Calculated properties

Compound & System & Functional & Remark & 0 K thermochemical threshold energy [eV] \\
\hline
gas-phase EI fragmentation pathway CoH$_2$Cl + e⁻ → CoHCl + H⁺ + 2e⁻ & - & PBE0-D3(BJ)//ωB97X-D3(BJ) & not checked against measurements; a ground state's spin is unsure; a species has a lower, rearranged form & 14.09 \\
the gas-phase dissociative ionization e⁻ + SiBrI3 → SiBrI2⁺ + I + 2 e⁻ & - & ωB97M-V//ωB97X-D3(BJ) & not checked against measurements & 10.14 \\
gas-phase dissociative ionization e⁻ + Me2O → OCH3⁺ (rearranged) + CH3 + 2 e⁻ & parent molecule: dimethyl ether & ωB97M-V//ωB97X-D3(BJ) & - & 10.66 \\
gas-phase EI fragmentation pathway MoCl$_3$Br + e⁻ → MoCl$_2$Br + Cl⁺ + 2e⁻ & - & ωB97M-V//ωB97X-D3(BJ) & not checked against measurements & 16.30 \\
gas-phase dissociative ionization e⁻ + TiCpMe2 → TiMe2⁺ + Cp + 2 e⁻ & - & ωB97M-V//ωB97X-D3(BJ) & not checked against measurements; unsure, as CCSD(T) disagrees & 10.76 \\
gas-phase EI fragmentation pathway SiOFBr + e⁻ → SiFBr + O⁺ + 2e⁻ & - & CCSD(T)//ωB97X-D3(BJ) & not checked against measurements & 18.91 \\
gas-phase dissociative electron attachment e⁻ + ZrCl3(OMe) → ZrCl3⁻ + OCH3 & - & CCSD(T)//ωB97X-D3(BJ) & not checked against measurements; a ground state's spin is unsure & 3.67 \\
gas-phase electron-impact dissociative ionization e + ReOF$_2$ → ReF$_2$⁺ + O + 2e & - & ωB97M-V//ωB97X-D3(BJ) & not checked against measurements & 15.86 \\